First-principles data

crystal; case; functional; remark; result
low-cristobalite SiO₂(101) carrying 4.9 single silanol (≡Si–OH) sites per nm²; "etch step (*O)SiF3 + H2O(g) + H2O(g) → *OH + H2O(g) + SiF3(OH)(g) (H2O breaking the last Si-O back bond, with a second H2O as the proton's relay; once the site has reacted with 2 HF), A_cell = 1.63 nm²"; RPBE//r²SCAN+rVV10; not checked against measurements; "total binding energy of the two coadsorbed reactants relative to the free molecules and surface (negative if bound) -0.40 eV; energy of reaction for infinitely separated reactants and products -0.14 eV; ΔE (separated reactants → adsorbed products) -0.43 eV; total desorption energy of the two gaseous products 0.29 eV"
H-decorated B_Si near the (001) Si–HfO₂ interface; depth 8.6 Å in the Si, upper (001) face against HfO₂, interface 1; r2SCAN; "one site in one model; not checked against measurements"; "H binding energy at fixed charge state q = -1 (free-atom reference, positive = bound) 1.21 eV; energy required to remove H as a free atom with EF at the top of the Si valence band 2.21 eV; BE relative to gas-phase atomic H (EF = (EC + EV)/2 of Si, positive = favorable binding) 1.83 eV; binding energy relative to an isolated H atom with the Fermi level at the Si conduction band minimum (positive = bound) 1.45 eV"